First-principles data

According to rSCAN, H-phase Ti2CS has a computed band gap of 0.00 eV. Experimentally, it has a band gap of 0 eV (MAX phase, a metal, no gap).